Simulation summary

beta-Li3TaO4 (C2/c), +2% uniaxial strain along [001] | HSE06 | longest distance from O to its first shell of neighbours: 2.271 Å | mean transverse strain: -0.611 %
SeO$_{2}$ (selenium(IV) oxide) (No. 26), at 2 GPa | HSE06+D3 | longest distance from O to its first shell of neighbours: 1.787 Å | change in volume: -8.002 %
C$_{6}$H$_{8}$N$_{2}$O$_{2}$ (No. 14), -1% biaxial strain in the (010) plane | HSE06+D3 | longest distance from O to its first shell of neighbours: 1.286 Å | strain normal to the (010) plane: 0.376 %
C$_{9}$H$_{11}$ClN$_{2}$O (No. 2) | HSE06+D3 | longest distance from O to its first shell of neighbours: 0.980 Å
La2TaNbO8 (C2), -0.75% biaxial strain in the (100) plane | PBEsol | longest distance from O to its first shell of neighbours: 1.937 Å | strain normal to the (100) plane: 0.650 %
Pb2Ti4O9F2 (C2/m), +1% biaxial strain in the (010) plane | r2SCAN | longest distance from O to its first shell of neighbours: 2.094 Å | strain normal to the (010) plane: -0.708 %
Y$_{2}$Si$_{2}$O$_{7}$ (YDS) (No. 11), +1% biaxial strain in the (001) plane | r2SCAN | longest distance from O to its first shell of neighbours: 1.679 Å | strain normal to the (001) plane: -0.672 %
C$_{12}$H$_{4}$I$_{4}$O$_{2}$S$_{4}$ (No. 2), +0.5% biaxial strain in the (100) plane | r²SCAN+rVV10 | longest distance from O to its first shell of neighbours: 1.239 Å | strain normal to the (100) plane: -0.331 %
CaCdCu$_{4}$O$_{6}$ (No. 25), +0.5% biaxial strain in the (001) plane | r2SCAN | longest distance from O to its first shell of neighbours: 2.030 Å | strain normal to the (001) plane: -0.621 %
HfGeO$_{4}$ (hafnium germanate) (No. 65), -1.2% biaxial strain in the (100) plane | HSE06 | longest distance from O to its first shell of neighbours: 2.066 Å | strain normal to the (100) plane: 0.615 %
Ruddlesden-Popper Ca$_{3}$Ti$_{2}$O$_{7}$ | r2SCAN | longest distance from O to its first shell of neighbours: 1.999 Å
C$_{6}$H$_{15}$Cl$_{3}$CuN$_{2}$O (No. 33), at 0.5 GPa | rVV10 | longest distance from O to its first shell of neighbours: 1.001 Å | change in volume: -2.486 %
N$_{2}$O (dinitrogen monoxide) (No. 62), at 2 GPa | HSE06+D3 | longest distance from O to its first shell of neighbours: 1.186 Å | change in volume: -15.95 %
Sn2SeSO10 (C2), at 4.5 GPa | HSE06 | longest distance from O to its first shell of neighbours: 1.912 Å | change in volume: -6.478 %
CH$_{4}$N$_{2}$O (No. 18) | rVV10 | longest distance from O to its first shell of neighbours: 1.273 Å
C$_{6}$H$_{6}$N$_{2}$O$_{2}$Te (No. 2), +1% biaxial strain in the (001) plane | r²SCAN+D3(BJ) | longest distance from O to its first shell of neighbours: 1.249 Å
C$_{5}$H$_{8}$NO$_{3}$PS (No. 14), at 4.5 GPa | r²SCAN+D3(BJ) | longest distance from O to its first shell of neighbours: 1.587 Å | change in volume: -14.19 %
C6H10N2O4 (Ibam), at 4 GPa | HSE06+D3 | longest distance from O to its first shell of neighbours: 1.263 Å | change in volume: -10.54 %
CdMgZn$_{3}$O$_{5}$ (No. 1) | HSE06 | longest distance from O to its first shell of neighbours: 2.196 Å
C4H12Br6O4Ta2 (P-1), at 0.5 GPa | r²SCAN+D3(BJ) | longest distance from O to its first shell of neighbours: 1.450 Å | change in volume: -3.954 %
OF$_{2}$ (oxygen difluoride) (No. 62), at 8 GPa | r²SCAN+D3(BJ) (remark: doubtful) | longest distance from O to its first shell of neighbours: 1.413 Å
MnO (manganese monoxide) (No. 8), at 6 GPa | r2SCAN | longest distance from O to its first shell of neighbours: 2.010 Å | change in volume: -4.806 %
H-type lanthanum disilicate (No. 2) | r2SCAN | longest distance from O to its first shell of neighbours: 1.669 Å
ordered Sn$_{0.75}$Ge$_{0.25}$O$_{2}$ (No. 47), -1% biaxial strain in the (010) plane | r2SCAN | longest distance from O to its first shell of neighbours: 2.095 Å | strain normal to the (010) plane: 0.424 %